Computed values

monoclinic Ga2 In3 P4 Sb1 in Cm, #8 was studied in r2SCAN+SOC, where its theoretical band-gap energy equals 0.79 eV.
Within WC, ZnTe in P6422 (+1.5% uniaxial strain along [0001]) is found to have a lowest zone-centre optic mode frequency (negative when imaginary) of 43.61 1/cm.
CdSiP2 in I-42d (+3.6% uniaxial strain along [110], other dimensions held) was studied in DFT (r2SCAN), where its lowest zone-centre optic mode frequency (negative when imaginary) equals 69.37 1/cm, its average high-frequency dielectric constant equals 9.739 and its long-wavelength refractive index n∞ averaged over polarisation directions equals 3.121. In the lab, unstrained CdSiP2 (I-42d) shows a refractive index of 3.379 (at 632.8 nm, along c, 300 K).
orthorhombic Ga3 Hf1 Rh6 Zr2 in Immm, #71 (7.5 GPa) was studied in r2SCAN+D3(BJ)+SOC, where its average volume per atom equals 14.7 Å^3/atom.
VAl in P21/m was studied in DFT (r2SCAN), where its transverse elastic wave velocity in the polycrystal equals 4.265 km/s and its Debye temperature from elastic constants equals 585.3 K.
tetragonal Al1 Cd2 Li1 Se4 in I-42m, #121 was studied in N12, where its ε(0) equals 9.2.
Within HSE06+D3, C3IN in P21/m is found to have a theoretical Eg (direct) of 4.403 eV.
Within DFT (r2SCAN), tetragonal Al4 Ga2 Ni1 Y1 in P4/mmm, #123 is found to have an average volume per atom of 17.2 Å^3/atom.
tetragonal Al4 Cu1 Ir2 Ru1 in P4mm, #99 was studied in PET-OMat-S (machine-learned potential), where its C44 equals 112.7 GPa, its Poisson's ratio (Voigt–Reuss–Hill average) equals 0.286, its vL (polycrystal) equals 5.562 km/s, its transverse elastic wave velocity in the polycrystal equals 3.047 km/s and its Debye temperature from elastic constants equals 424.4 K.
Within DFT (r2SCAN), tetragonal Be1 Pb1 Sb4 Sn1 Zn1 in I-4, #82 is found to have an E_form of -0.03 eV per atom.
cubic Cs1 N2 P1 in Fd-3m, #227 was studied in PET-OMat-S (machine-learned potential) (remark: without LO-TO splitting), where its highest optical phonon frequency at Γ equals 1098 1/cm.
Within MS-B86bl, L12 TiCo3 in Pm-3m, #221 ((110)-plane biaxial strain: -1.2%) (remark: doubtful) is found to have a net magnetic moment μ of 0.70 μB per atom.
Within SCAN, cubic V1 W1 in Pm-3m, #221 is found to have a density of states N(E) averaged over approximately EF ± 0.4 eV of 0.856 states/eV per atom.
Within MS-B86bl, Ca2YCu3 in P4/mmm (on the lattice of Ca2YZn3) is found to have a density of states N(E) averaged over approximately EF ± 0.2 eV of 0.765 states/eV per atom.
tetragonal Co8 Pd1 in I4/mmm, #139 ((001)-plane biaxial strain: +2%) was studied in r2SCAN+rVV10, where its density of states N(E) averaged over approximately EF ± 0.2 eV equals 0.736 states/eV per atom, its spin polarisation in the vicinity of the Fermi level equals -63.48 %, its largest on-site spin moment equals 1.990 μB, its E(ε) − E(0) equals 5.439 meV per atom and its direction-averaged in-plane stress σip (positive for tension) equals 3.668 GPa.
Within rVV10, Ga2TeS in P-3m1 is found to have a lowest zone-centre optic mode frequency (negative when imaginary) of 20.20 1/cm.
Within PET-OMat-S (machine-learned potential), LaRu2Si2N in I4/mmm (+3% uniaxial strain along [110]) is found to have an average volume per atom of 16.4 Å^3/atom.
Within optPBE-vdW, Sc2B in P-3m1 (remark: without LO-TO splitting) is found to have a highest optical phonon frequency at Γ of 479 1/cm.
monoclinic Cd3 Pb1 Te4 in Cm, #8 was studied in DFT (PBEsol), where its E_form equals -0.29 eV per atom.
Within rSCAN, TaMoCN in P-3m1 is found to have an E_form of -0.53 eV per atom.
hexagonal Br2 H1 Lu1 in P63/mmc, #194 was studied in rVV10, where its lowest zone-centre optic mode frequency (negative when imaginary) equals 16.75 1/cm.
cubic Cu1 Ni1 Sc1 Zn1 in F-43m, #216 was studied in r2SCAN-L, where its average volume per atom equals 14.1 Å^3/atom.
MnCo2Zn4 in R-3m was studied in MACE-MPA-0 (machine-learned potential), where its G_VRH equals 47.33 GPa, its modulus of elasticity (Hill average) equals 124.6 GPa, its C11 equals 230.1 GPa, its C12 equals 93.18 GPa, its C13 equals 40.90 GPa and its C33 equals 216.7 GPa.
Within PET-OMat-S (machine-learned potential), hexagonal Cu1 Ni2 Ru1 in P-6m2, #187 is found to have a G_VRH of 78.88 GPa, a modulus of elasticity (Hill average) of 208.3 GPa, a C11 of 308.0 GPa, a C12 of 143.6 GPa, a C13 of 130.8 GPa and a C33 of 311.8 GPa.
orthorhombic C6 Mo1 Si4 Ti1 in Pmm2, #25 was studied in MACE-MPA-0 (machine-learned potential), where its average volume per atom equals 11.2 Å^3/atom.
Within DFT (r2SCAN), orthorhombic C1 Hf2 N3 Ti2 in Pmmm, #47 is found to have a Debye temperature from elastic constants of 659.3 K.
Within r2SCAN+SOC, trigonal C5 Mo2 Si2 Ti1 in P3m1, #156 is found to have an E_form of 0.02 eV per atom.
orthorhombic Fe3 Ga12 Ru1 in Amm2, #38 was studied in DFT (r2SCAN), where its effective mass of electrons equals 0.94 mₑ.
tetragonal In2 N4 Sn1 Zn1 in I-42m, #121 was studied in DFT (r2SCAN), where its lowest zone-centre optic mode frequency (negative when imaginary) equals 129.8 1/cm.
Pd2Cd3 in P-3m1 was studied in HSE03, where its density of states N(E) averaged over approximately EF ± 0.2 eV equals 0.301 states/eV per atom.
Within hybrid DFT (HSE06), orthorhombic Al1 K1 Se1 Te1 in I212121, #24 (+3.6% uniaxial deformation along [010]) is found to have a theoretical band-gap energy of 3.24 eV.
trigonal Al2 Hf3 Mo1 in P-3m1, #164 was studied in SCAN, where its theoretical band-gap energy equals 0.00 eV.